Task: estimate the r²SCAN result for CaLa₂PtO₆ (P2₁/c).
Answer: mean Bader charge (Ca) 1.54 e, mean Bader charge (La) 2.15 e, mean Bader charge (Pt) 1.57 e and mean Bader charge (O) -1.23 e